First-principles data

At the r2SCAN+rVV10 level, CsGaC9Te2 [P2/m, #10] shows a volume of 22.1 Å³ per atom. According to r2SCAN+rVV10, TaNi5PoSe [Cmcm, #63] has a magnetic moment of 0.00 μB per atom. According to r2SCAN+rVV10, α-zinc diphosphide has a mean surface energy of the equilibrium shape of 0.92 J/m², a share of the equilibrium shape on its main form of face of 45 %, a flatness of the equilibrium shape of 1.17, an elongation of the equilibrium shape of 1, a sphericity of the equilibrium shape of 0.93 and a formation energy of a 5 nm particle of -0.164 eV per atom. According to the study of doping limits (r2SCAN, against HSE06's band edges), ZnSnGeO5 [Pnnm, #58] has a p-type doping limit above the valence-band top of 1.29 eV and a n-type doping limit below the conduction-band bottom of -0.69 eV. At the r2SCAN+rVV10 level, a (010) slab of Sr2CaF6 [Immm, #71] shows a surface energy of 0.72 J/m². According to DFT (r2SCAN), ErAgSn [P6_3mc, #186] has a mean energy of a set of vacancies of 1.75 eV. At the DFT (r2SCAN) level, a neutral Fe vacancy in TaFeOsAl [F-43m] (Fe-rich) shows a formation energy of 1.33 eV. At the GW (G0W0@r2SCAN) level, CaWO4 (calcium tungsten oxide) [I4_1/a, #88] (start: r²SCAN) shows a calculated band gap of 6.55 eV. According to DFT (r2SCAN), EuSn22WO48 [Cmm2, #35] has a shear modulus of 91 GPa and a Young's modulus of 236 GPa. At the DFT (r2SCAN) level, Zr7PtB8N2 [P-6m2, #187] shows a shear modulus of 161 GPa and a Young's modulus of 393 GPa. According to DFT (r2SCAN), VWNiPt3 [Pmmn, #59] has a shear modulus of 121 GPa and a Young's modulus of 315 GPa. According to DFT (r2SCAN), BiInTeO6 [P-31c] has a shear modulus of 62 GPa and a Young's modulus of 162 GPa. At the DFT (r2SCAN) level, LiAgGa2O4 [P-3m1, #164] shows a volume of 10.3 Å³ per atom. At the r2SCAN+D4 level, 1T-hafnium ditelluride shows an exfoliation energy of 15.0 meV/Å². At the r2SCANh level, YCd2AsSe2 [P-3m1] shows a calculated band gap of 0.79 eV. At the r2SCAN+U level, Cr2P4O13 (chromium(III) tetraphosphate) [P2_1/c, #14] shows a formation energy of -2.44 eV per atom. According to r2SCAN+rVV10, a (20-23) slab of Rb2Na [P6_3/mmc, #194] has a surface energy of 0.10 J/m². At the hybrid DFT (HSE06) level, Cu7HfMo3O16(CO4) [P1] shows a magnetic moment of 0.16 μB per atom. At the DFT (r2SCAN) level, a neutral Al vacancy in MgAl28O42 [R3] shows a change of the net moment by a vacancy of 1 μB. At the r2SCAN+rVV10 level, TlAs [F-43m] shows a density of 7.68 g/cm³, a cohesive energy of 2.62 eV/atom and a states at Fermi level of 0.016 per eV per atom. At the r2SCAN+rVV10 level, a (101) slab of PtCuZn2 [I4/mmm, #139] shows a surface energy of 1.75 J/m². At the DFT (r2SCAN) level, Ti21Ge11 [Amm2, #38] shows a density of 5.80 g/cm³, an energy above competing phases of 31 meV/atom, a cohesive energy of 5.07 eV/atom and a states at Fermi level of 0.69 per eV per atom. At the hybrid DFT (HSE06) level, Ga2HfSe4 [P3m1, #156] shows a calculated band gap of 1.38 eV. According to r2SCAN+rVV10, CsHf4Ti2Si10Te2 [Pmm2, #25] has an elongation of the equilibrium shape of 1.03, a flatness of the equilibrium shape of 5.17, a share of the equilibrium shape on its main form of face of 73 %, a mean surface energy of the equilibrium shape of 0.60 J/m², a formation energy of a 5 nm particle of -0.543 eV per atom and a sphericity of the equilibrium shape of 0.61.